First-principles data

We ran r2SCAN on r2SCAN+rVV10 geometries on a surface Hf atom (bonded to 4 O and 2 F, and to F of the adsorbate; 0.8 Å below the adsorbate-free surface's top heavy atom) beside reacted NF3 (split into NO (with O from the slab, with no bond to the surface) and 3 × F (on Hf)) on surface-fluorinated monoclinic HfO₂(001) bearing 7.6 bridging fluorine atoms per square nanometer (surface coverage 0.95 nm⁻²) (remark: one of several forms of this termination; the surface is metastable, as it has a lower form; other products may be lower) and found that its Bader charge on Hf in the ground state is 2.70 e and its Bader charge of Hf with the core hole (hole charge included) is 2.90 e.

When a pair made of a phosphorus-on-silicon substitution and an interstitial hydrogen atom in HfSiO₄ (I4₁/amd) (charge 0, atom: Hf with 8 O at 2.10 to 2.29 Å, 3.1 Å from the defect) is calculated with r²SCAN, the ground-state Bader charge of Hf is 2.73 e and the Hf Bader charge variation ΔQ with respect to the perfect lattice is -0.01 e.